DFT results

Q: What does r²SCAN+rVV10 give for the etch step (*Si)SiI3 → *SiI + SiI2(g) (SiI2 leaving; once the site has reacted with 2 HI) on silicon (100) surface in the 2×1 reconstruction with one hydrogen atom at each end of every dimer (1.18 nm² cell) (remark: may include the relief of strain in an etched pit)?
A: The d(Si–I) of the new bond in the product is 2.54 angstrom.